Formula & Space group & Theory & Remark & Formation energy referenced to the I41/amd phases of Ti2N and Ti2C [meV per atom] \\
\hline
Ti4CN & F222, No. 22 & DFT (PBE) & doubtful: it includes the strain energy of another functional's geometry & -9.248 \\